Calculated properties

Compound & Symmetry & Case & Method & Remark & Surface energy [J/m2] \\
\hline
CdZnS2 & R3m & (11-20) surface, 7.9 Å film & RPBE+D3 & doubtful: it includes the strain energy of another functional's geometry & 0.49 \\